ordered SrAgP$_{0.5}$Sb$_{0.5}$ (P-6m2, hexagonal), at 1 gigapascals
functional: DFT-HSE06
remark: doubtful
calculated minimum direct band gap: 0.349 eV

Cu3AgPb2S4Se2 (P1)
functional: PET-OMat-S (machine-learned potential)
average volume per atom: 23.7 A^3/atom

Pd4Ag3Sn2 (C2/m), on the lattice of Pd4Cu3Sn2
functional: DFT-HSE06
calculated energy gap: 0.00 eV

Ni2CuSn (P4/mmm), on the lattice of Pd2CuSn
functional: DFT-HSE06
calculated energy gap: 0.00 eV

FeTi$_2$Ga$_2$ (P4/mbm, tetragonal)
functional: DFT-PBEsol
net magnetization: 0.18 μB per atom

ZrAu2Al (Fm-3m)
functional: DFT-HSE06
remark: doubtful
mean carrier speed at the Fermi energy: 9.378 10⁵ m/s

Ba$_3$Pb$_4$ (Immm, orthorhombic)
functional: DFT-r2SCAN
calculated density: 7.172 g cm⁻³
avg. NN distance r$_{NN}$: 3.359 angstrom
unit cell dimension a: 4.867 angstrom
cell parameter along the b axis: 5.303 angstrom
lattice parameter c: 22.26 angstrom
mean radius of the first coordination shell around the lead site: 3.084 angstrom

Pt$_2$Cu$_2$Ga (R-3m, rhombohedral)
functional: PET-OMat-S (machine-learned potential)
polycrystalline shear modulus in the Voigt-Reuss-Hill approximation: 46.86 GPa
modulus of elasticity (Hill average): 127.3 GPa
C$_{11}$: 245.5 GPa
C$_{12}$: 123.7 GPa
C$_{13}$: 96.14 GPa
C$_{33}$: 233.4 GPa